HSE06 ΔSCF on r²SCAN geometries predicts that the O-Ta pair (O_i–Ta_Hf) in ordered Hf0.5Zr0.5O2 [Pc] (polar orthorhombic phase, Hf and Zr in alternate (001) planes, charge -1, atom: O with 1 Ta at 2.04 Å, 2 Zr at 2.10 to 2.12 Å and 5 O at 2.29 to 2.52 Å, part of the defect) (remark: such values missed their lab check) has a core-level O 1s binding-energy shift (relative to the mean over O's sites in the perfect crystal) of -0.71 eV. r²SCAN ΔSCF gives an O atom (bonded to 3 Hf at 2.01 to 2.16 Å; 2.7 Å from the defect's centre; 4.1 Å into the monoclinic HfO2(010) from the electrode's outer plane) at H on O's site (2.0 Å into the monoclinic HfO2(010) from the electrode's outer plane) in a stack of monoclinic HfO2(010) sandwiched between TiN(001) electrodes with an excess of 3.7 O atoms/nm² (remark: atoms' shifts narrowly missed their lab check; one small model of the interface) a core-level O 1s binding-energy shift (relative to the same atom without the defect) of 0.16 eV. r²SCAN ΔSCF gives an O atom (neighbours Ga at 1.82 Å (which has 4 O), Zn at 1.93 Å (4 O), Zn at 1.96 Å (3 O); 2.5 Å from the defect) at an O vacancy (charge 0; the missing O was bonded to 1 Ga and 3 Zn; nearest metals Zn at 1.5 Å, Zn at 1.6 Å, Zn at 1.6 Å, Ga at 2.6 Å and Zn at 3.2 Å) in amorphous Ga-Zn mixed oxide with a molar Ga-to-Zn ratio of 1:5 (remark: not checked against measurements; a learned potential made the glass) a core-level O 1s binding-energy shift (relative to its element's mean in the defect-free film) of -0.70 eV. LAK ΔSCF on r²SCAN geometries gives an O atom (of a hydroxyl; neighbours Ga at 1.94 Å (which has 5 O), Ga at 2.02 Å (5 O); H at 0.974 Å; 0.97 Å from the defect) at interstitial H (charge +1; as a hydroxyl; nearest metals Ga at 2.4 Å, Ga at 2.5 Å, Ga at 2.9 Å, In at 3.0 Å and Ga at 3.1 Å) in amorphous In-Ga oxide (In:Ga = 1:5) (remark: a learned potential made the glass; includes a lasting rearrangement of the glass; without the cell's charged background, about 0.2 eV higher per unit of positive charge) a core-level O 1s binding-energy shift (relative to its element's mean in the defect-free film) of 1.32 eV. r²SCAN ΔSCF predicts that an O atom (bonded to 1 Al at 1.78 Å, 1 Hf at 2.10 Å and 1 Zr at 2.22 Å; bonded to the added Al; 3.7 Å into the orthorhombic Hf0.5Zr0.5O2 from the electrode's outer plane that the polarization points away from) at Al on Zr's site (3.1 Å into the orthorhombic Hf0.5Zr0.5O2 from the electrode's outer plane that the polarization points away from) in a stack of TiN(111)/orthorhombic Hf0.5Zr0.5O2/TiN(111) stack with 5.6 additional O atoms per nm² (remark: atoms' shifts narrowly missed their lab check; one small model of the interface; the oxide has a head-to-head domain wall) has a core-level O 1s binding-energy shift (relative to the same atom without the defect) of 0.00 eV. r²SCAN ΔSCF gives the O atom (of those within 4 Å) whose 1s level changes most at an O vacancy holding one H (charge -1; with two electrons trapped on metals) in amorphous In-Ga mixed oxide with a molar In-to-Ga ratio of 1:1 (remark: not checked against measurements; a learned potential made the glass; without the cell's charged background, about 0.2 eV higher per unit of positive charge; some sites may ionize in a larger cell; some sites aren't minima in HSE06; some sites include a lasting rearrangement of the glass; most sites are probably less stable than at charge +1) a core-level O 1s binding-energy shift (relative to its element's mean in the defect-free film, mean over 33 sites) of -0.36 eV, a core-level O 1s binding-energy shift (relative to its element's mean in the defect-free film, lowest of 33 sites) of -1.33 eV, a core-level O 1s binding-energy shift (relative to its element's mean in the defect-free film, highest of 33 sites) of 1.25 eV, a core-level O 1s binding-energy shift (relative to its element's mean in the defect-free film, mean over the 10 sites where it's bonded to 2 In and 1 Ga) of -0.50 eV, a core-level O 1s binding-energy shift (relative to its element's mean in the defect-free film, mean over the 4 sites where it's bonded to 3 In) of -0.91 eV and a core-level O 1s binding-energy shift (relative to its element's mean in the defect-free film, mean over the 6 sites where it's bonded to 3 In and 1 Ga) of -0.33 eV. r²SCAN ΔSCF on HSE06 geometries gives an O atom (bonded to 1 H at 0.97 Å and 1 Sn at 1.96 Å with an angle of 109°; bonded to the added H and Sn; 1.1 Å into the amorphous InGaZnO4 from the interface) at Sn on Ga's site with added H (charge +2; 1.1 Å into the amorphous InGaZnO4 from the interface) in a stack of a-Al2O3/a-InGaZnO4 stack (remark: atoms' shifts narrowly missed their lab check; one small model of the interface; includes a wider rearrangement of the stack) a core-level O 1s binding-energy shift (relative to the same atom without the defect) of 1.35 eV. HSE06 ΔSCF on r²SCAN geometries gives an O atom (neighbours Ga at 1.82 Å (which has 4 O), Ga at 1.94 Å (4 O), Zn at 2.02 Å (5 O); 3.71 Å from the defect) at interstitial H (charge -1; as H on metal; nearest metals Zn at 1.6 Å, Ga at 1.8 Å, Ga at 2.9 Å, Zn at 3.1 Å and Zn at 3.2 Å) in amorphous Ga-Zn mixed oxide with a molar Ga-to-Zn ratio of 2:1 (remark: not checked against measurements; a learned potential made the glass; usually not the lowest form at this charge; without the cell's charged background, about 0.2 eV higher per unit of positive charge) a core-level O 1s binding-energy shift (relative to its element's mean in the defect-free film) of -0.66 eV. PBEsol ΔSCF on HSE06 geometries gives an O atom (bonded to 2 Si at 1.63 to 1.65 Å with an angle of 123°; 3.4 Å from the defect's centre; 0.3 Å into the amorphous SiO2 from the interface) at interstitial H (charge 0; spin moment 1 μB; 0.1 Å into the 4H-SiC from the interface) in a stack of SiO2 on 4H-SiC(1-100) (remark: atoms' shifts narrowly missed their lab check; one small model of the interface; the mean of any spin-split line) a core-level O 1s binding-energy shift (relative to the same atom without the defect) of -0.01 eV. r²SCAN ΔSCF on r²SCAN+rVV10 geometries predicts that an O atom (in C4H9O; bonded to C, and to Si of the surface) of reacted tBuOH (split into C4H9O (on Si) and H (on Ge)) on Si0.5Ge0.5(100)-(2×1), with one H on each dimer atom (coverage 0.82 per nm²) (remark: not checked against measurements; one random arrangement of the alloy; other products may be lower) has a core-level O 1s binding-energy shift (relative to O bonded to H and C in gaseous tBuOH) of -2.15 eV, an initial-state part of the O 1s shift (relative to O bonded to H and C in gaseous tBuOH) of 0.49 eV and a final-state (screening) part of the O 1s shift (relative to O bonded to H and C in gaseous tBuOH) of -2.64 eV. HSE06 ΔSCF on r²SCAN geometries gives an O atom (neighbours Ga at 1.85 Å (which has 4 O), Ga at 1.88 Å (4 O), Zn at 1.96 Å (4 O); 3.54 Å from the defect) at an O vacancy (charge 0; the missing O was bonded to 1 Ga and 3 Zn; nearest metals Zn at 1.2 Å, Ga at 1.4 Å, Zn at 3.0 Å, Zn at 3.2 Å and Ga at 3.2 Å) in a-In–Ga–Zn–O with cation ratio In:Ga:Zn = 1:3:2 (remark: not checked against measurements; a learned potential made the glass; includes a lasting rearrangement of the glass) a core-level O 1s binding-energy shift (relative to its element's mean in the defect-free film) of -0.05 eV. LAK ΔSCF on r²SCAN geometries gives an O atom (bonded to 3 Al at 1.75 to 1.84 Å; 2.8 Å from the defect's centre; 3.6 Å into the amorphous Al2O3 from the electrode's outer plane) at interstitial O (2.0 Å into the amorphous Al2O3 from the electrode's outer plane) in a stack of amorphous Al2O3 film with TaN(001) top and bottom electrodes and 4.8 × 10¹⁴ cm⁻² of extra oxygen (remark: atoms' shifts narrowly missed their lab check; one small model of the interface; the stack has a lower, rebuilt form; includes a wider rearrangement of the stack; atoms move off their sites; the shift's zero is unsure by a few tenths of an eV) a core-level O 1s binding-energy shift (relative to the mean line 3 to 5.5 Å from the metal in the amorphous Al2O3 without the defect) of -0.92 eV. PBEsol ΔSCF on HSE06 geometries gives an O atom (bonded to 2 Si at 1.62 Å with an angle of 128°; 3.1 Å from the defect's centre; 2.1 Å into the amorphous SiO2 from the interface) at an N dangling bond (backed by two Si) with O in place of the N (charge 0; 0.1 Å into the amorphous SiO2 from the interface) in a stack of nitrided SiO2 on Si(110) (remark: atoms' shifts narrowly missed their lab check; one small model of the interface) a core-level O 1s binding-energy shift (relative to the mean line inside the amorphous SiO2 without the defect) of -0.33 eV, an initial-state part of the O 1s shift (relative to the mean line inside the amorphous SiO2 without the defect) of -0.09 eV and a final-state (screening) part of the O 1s shift (relative to the mean line inside the amorphous SiO2 without the defect) of -0.24 eV. HSE06 ΔSCF on r²SCAN+rVV10 geometries predicts that an O atom (in HO4Ru; bonded to H and Ru; accepting an H bond from O) of reacted RuO4 (turned into HO4Ru (with H from the slab, on Ge)) on Ge(100)-(2×1) slab with one OH at the same end of every dimer in a row and one H at the opposite end (adsorbed at a surface density of 0.78 × 10¹⁴ per cm²) (remark: not checked against measurements; other products may be lower) has a core-level O 1s binding-energy shift (relative to O bonded to Ru in gaseous RuO4) of -3.61 eV. PBEsol ΔSCF on r²SCAN geometries predicts that the Hf-F pair (Hf_Ge–F_O) in α-quartz GeO2 (charge +1, atom: O with 1 Ge at 1.74 Å and 1 Hf at 1.89 Å, 1.9 Å from the defect) (remark: such values missed their lab check) has a core-level O 1s binding-energy shift (relative to the perfect crystal) of 0.01 eV. HSE06 ΔSCF on r²SCAN geometries gives an O atom (of a hydroxyl; neighbours Zn at 2.03 Å (which has 4 O), In at 2.23 Å (5 O), In at 2.24 Å (6 O); H at 0.969 Å; 0.97 Å from the defect) at interstitial H (charge +1; as a hydroxyl; nearest metals Zn at 2.3 Å, In at 2.4 Å, In at 2.6 Å, In at 2.7 Å and In at 3.5 Å) in a-In–Ga–Zn–O with cation ratio In:Ga:Zn = 3:2:1 (remark: a learned potential made the glass; without the cell's charged background, about 0.2 eV higher per unit of positive charge) a core-level O 1s binding-energy shift (relative to its element's mean in the defect-free film) of 1.59 eV. all-electron r²SCAN ΔSCF on r²SCAN+rVV10 geometries gives an O atom (bonded to V) of gaseous trichlorooxovanadium (VOCl3) (gas phase, single molecule) (remark: its lab check passed, but lacked some of these elements) a core-level O 1s binding-energy shift (relative to O bonded to 2 H in gaseous H2O) of -1.40 eV. LAK ΔSCF on r²SCAN geometries gives an O atom (neighbours Ga at 1.83 Å (which has 4 O), Zn at 1.88 Å (3 O), Zn at 1.95 Å (4 O)) in amorphous Ga-Zn mixed oxide with a molar Ga-to-Zn ratio of 1:1 (defect-free quenched configuration #3) (remark: not checked against measurements; a learned potential made the glass) a core-level O 1s binding-energy shift (relative to its element's mean in the defect-free film) of -0.09 eV. PBEsol ΔSCF on r²SCAN+rVV10 geometries gives an O atom (in CH4GaO; bonded to H and Ga; accepting an H bond from O, donating an H bond to O) of the adsorbed product of the step O-GaMe2* + H2O → O-GaMe(OH)* + CH4 (earlier: GaMe3 binds at O-H and loses Me as CH4) on hydroxylated rutile SnO2(110) (OH_t 4.7 nm⁻², OH_br 4.7 nm⁻²) (adsorbed at a surface density of 0.78 × 10¹⁴ per cm²) (remark: not checked against measurements; the product may have lower forms) a core-level O 1s binding-energy shift (relative to O bonded to 2 H in gaseous H2O) of -3.29 eV. HSE06 ΔSCF gives an O atom (bonded to 1 Ga at 1.84 Å and 2 Hf at 2.07 to 2.25 Å; 2.6 Å from the defect's centre; 0.7 Å into the amorphous HfO2 from the interface) at an O vacancy (charge +2; 0.5 Å into the amorphous In3GaZn2O8 from the interface) in a stack of a-HfO2/a-In3GaZn2O8 stack (remark: atoms' shifts narrowly missed their lab check; one small model of the interface; includes a wider rearrangement of the stack) a core-level O 1s binding-energy shift (relative to the same atom without the defect) of 0.65 eV. r²SCAN ΔSCF gives an O atom (of a hydroxyl; neighbours Zn at 2.01 Å (which has 4 O), Zn at 2.06 Å (3 O), Zn at 2.08 Å (5 O); H at 1.025 Å; 1.03 Å from the defect) at interstitial H (charge -1; as a hydroxyl; nearest metals Zn at 2.3 Å, Zn at 2.5 Å, Zn at 2.5 Å, Zn at 2.6 Å and Zn at 2.9 Å) in a-In–Ga–Zn–O with cation ratio In:Ga:Zn = 1:1:4 (remark: a learned potential made the glass; metals trap two of the electrons, and in HSE06 such forms are almost never as stable as charge +1; includes a lasting rearrangement of the glass; without the cell's charged background, about 0.2 eV higher per unit of positive charge) a core-level O 1s binding-energy shift (relative to its element's mean in the defect-free film) of 0.99 eV. PBEsol ΔSCF on r²SCAN+rVV10 geometries gives an O atom (in C7H12HfNO; bonded to H and Hf, and to Hf of the surface) of the adsorbed product of the step O-Hf(C5H5)(NMe2)2* + H2O → O-Hf(C5H5)(NMe2)(OH)* + HNMe2 (earlier: HfCp(NMe2)3 binds at O-H and loses NMe2 as HNMe2) on hydroxylated monoclinic HfO2 (001) facet with 7.6 μ-OH groups per nm² (adsorbed at a surface density of 0.95 × 10¹⁴ per cm²) (remark: not checked against measurements; the product may have lower forms) a core-level O 1s binding-energy shift (relative to O bonded to 2 H in gaseous H2O) of -3.08 eV. r²SCAN ΔSCF on r²SCAN+rVV10 geometries gives an O atom (in C6H15O3Ti; bonded to C and Ti, and to Ti of the surface) of the adsorbed product of the step O-Ti(OiPr)3* + H2O → O-Ti(OH)(OiPr)2* + iPrOH (earlier: Ti(OiPr)4 binds at O-H and loses OiPr as iPrOH) on hydroxyl-covered anatase TiO2(001) with a terminal OH density of 4.7 × 10¹⁴ cm⁻² (adsorbed at a surface density of 0.78 × 10¹⁴ per cm²) (remark: not checked against measurements; the real surface's full reconstruction is left out; the product may have lower forms) a core-level O 1s binding-energy shift (relative to O bonded to C and Ti in gaseous Ti(OiPr)4) of 0.42 eV and an initial-state part of the O 1s shift (relative to O bonded to C and Ti in gaseous Ti(OiPr)4) of 1.70 eV. r²SCAN ΔSCF gives the La-Hf pair (La_Zr–Hf_Zr) in monoclinic ZrO2 [P21/c] (charge -1, atom: O with 2 Zr at 1.98 to 2.09 Å and 1 La at 2.26 Å, 2.3 Å from the defect) (remark: such values missed their lab check) a core-level O 1s binding-energy shift (relative to the same site in the perfect crystal) of -0.48 eV, a core-level O 1s binding-energy shift (relative to the mean over O's sites in the perfect crystal) of -0.70 eV, an initial-state part of the O 1s shift (relative to the same site in the perfect crystal) of -0.51 eV and a final-state (screening) part of the O 1s shift (relative to the same site in the perfect crystal) of 0.03 eV.